First-principles data

| crystal | space group | case | functional | ionization energy [eV] |
|---|---|---|---|---|
| AcVO3 | C2/c | (10-1) surface | DFT-r2SCAN | 3.73 |